Computed values

Mg$_{4}$P$_{2}$Se (space group No. 123), $\mathrm{V_{P}}^{×}$ defect, 28-atom cell by r²SCAN => DOS near E$_{F}$ (about ±0.4 eV) 0.197 states/eV per atom
Al$_{3}$Pt$_{2}$ (space group No. 164), $\mathrm{O_{i}}^{×}$ defect, under -0.8% of biaxial strain in the (0001) plane, 30-atom cell by GGA-PBE => DOS near E$_{F}$ (about ±0.4 eV) 0.207 states/eV per atom
NiO (space group No. 225), $\mathrm{Cr_{Ni}}$ defect, 1 in 16 by GGA-PBE (remark: not the ground state) => DOS near E$_{F}$ (about ±0.4 eV) 0.499 states/eV per atom, near-E$_{F}$ spin polarization -24.91 %, net spin magnetic moment per cell 30.36 μ_B, highest spin moment of any atom 2.873 μ_B
Zr2TaNb5N5 (space group Pmm2), neutral N vacancy (site 4 of 5), 26-atom cell by r²SCAN => DOS near E$_{F}$ (about ±0.4 eV) 0.572 states/eV per atom
As$_{2}$CoNiSi$_{2}$ (space group No. 160) by RPBE => DOS near E$_{F}$ (about ±0.4 eV) 0.456 states/eV per atom
Cu$_{2}$IN$_{2}$Sc (space group No. 187), $\mathrm{V_{N}}^{×}$ defect, 24-atom cell by DFT-LDA => DOS near E$_{F}$ (about ±0.4 eV) 0.471 states/eV per atom
WReS2TeSe (space group Pm) by vdW-DF => DOS near E$_{F}$ (about ±0.4 eV) 0.411 states/eV per atom
Au$_{2}$Ba (space group No. 191) by GGA-PBEsol => DOS near E$_{F}$ (about ±0.4 eV) 0.345 states/eV per atom
Se$_{4}$TaTe$_{4}$W$_{3}$ (space group No. 156), $\mathrm{Sb_{Te}}$ defect (site 2 of 4), 1 in 12 by optB88-vdW => DOS near E$_{F}$ (about ±0.4 eV) 0.400 states/eV per atom
N$_{6}$Nb$_{5}$V (space group No. 174) by GGA-PBEsol => DOS near E$_{F}$ (about ±0.4 eV) 0.234 states/eV per atom
VW (space group No. 65), $\mathrm{Ti_{V}}$ defect, 12.5% Ti by GGA-PBE => DOS near E$_{F}$ (about ±0.4 eV) 0.962 states/eV per atom
TaVC (space group P3m1) by GGA-PBE => DOS near E$_{F}$ (about ±0.4 eV) 0.506 states/eV per atom
C$_{5}$HfTa$_{4}$ (space group No. 12) by r2SCAN+rVV10 => DOS near E$_{F}$ (about ±0.4 eV) 0.264 states/eV per atom
Nb4As3P (space group Cm) by GGA-PBEsol => DOS near E$_{F}$ (about ±0.4 eV) 0.262 states/eV per atom
gray tin (Sn), $\mathrm{Cu_{i}}^{×}$ defect, 32-atom cell by r2SCAN+D3(BJ)-ATM => DOS near E$_{F}$ (about ±0.4 eV) 0.133 states/eV per atom
AuIn$_{2}$ (space group No. 225), $\mathrm{Ag_{Au}}$ defect, 1 in 8 by GGA-PBE (remark: doubtful) => DOS near E$_{F}$ (about ±0.4 eV) 0.332 states/eV per atom
NbSi$_{4}$Ti$_{3}$ (space group No. 47), $\mathrm{V_{Nb}}^{×}$ defect, 32-atom cell by GGA-PBE => DOS near E$_{F}$ (about ±0.4 eV) 0.648 states/eV per atom
AuSTa$_{5}$ (space group No. 216), $\mathrm{Te_{S}}$ defect, 1 in 4 by GGA-PBE => DOS near E$_{F}$ (about ±0.4 eV) 0.581 states/eV per atom
Ge$_{2}$Si$_{2}$VW (space group No. 38) by r2SCAN+rVV10 => DOS near E$_{F}$ (about ±0.4 eV) 0.326 states/eV per atom
Pt$_{2}$Si$_{3}$ (space group No. 194), $\mathrm{V_{Si}}^{×}$ defect (6-fold site), 30-atom cell by GGA-PBEsol => DOS near E$_{F}$ (about ±0.4 eV) 0.309 states/eV per atom
Au$_{6}$InSn (space group No. 123) by revPBE => DOS near E$_{F}$ (about ±0.4 eV) 0.316 states/eV per atom
PtPdSi2 (space group Pmn21), (100) surface, 3.6 Å film by GGA-PBE => DOS near E$_{F}$ (about ±0.4 eV) 0.567 states/eV per atom
Ag$_{6}$BiIn$_{8}$Sb (space group No. 8) by PW91 => DOS near E$_{F}$ (about ±0.4 eV) 0.364 states/eV per atom
Ti5C2N3 (space group C2/m) by GGA-PBE => DOS near E$_{F}$ (about ±0.4 eV) 0.337 states/eV per atom
Ir$_{2}$O$_{8}$RuW (space group No. 65) by r²SCAN => DOS near E$_{F}$ (about ±0.4 eV) 0.328 states/eV per atom
C$_{2}$SiTa (space group No. 156), $\mathrm{As_{C}}$ defect (site 5 of 6), 1 in 18 by GGA-PBEsol => DOS near E$_{F}$ (about ±0.4 eV) 0.330 states/eV per atom
B$_{2}$CHg$_{3}$Ru$_{9}$ (space group No. 164) by AM05 => DOS near E$_{F}$ (about ±0.4 eV) 1.258 states/eV per atom, near-E$_{F}$ spin polarization -2.44 %, highest spin moment of any atom 0.095 μ_B
Mo$_{2}$Si$_{6}$Ti (space group No. 21), $\mathrm{V_{Ti}}^{×}$ defect, 36-atom cell by r2SCAN+SOC => DOS near E$_{F}$ (about ±0.4 eV) 0.272 states/eV per atom
CuGe$_{2}$InO$_{6}$ (space group No. 146) by GGA-PBE => DOS near E$_{F}$ (about ±0.4 eV) 0.114 states/eV per atom
TaWS2Se2 (space group P3m1), As substituting for S (next to 3 Ta), 1 in 8 by PBE+D3(BJ) => DOS near E$_{F}$ (about ±0.4 eV) 0.378 states/eV per atom
AlGaPSb (space group No. 160), $\mathrm{Ge_{Sb}}$ defect, 25% Ge by GGA-PBE => DOS near E$_{F}$ (about ±0.4 eV) 0.145 states/eV per atom
AgScSn (space group No. 189) by DFT-LDA => DOS near E$_{F}$ (about ±0.4 eV) 0.328 states/eV per atom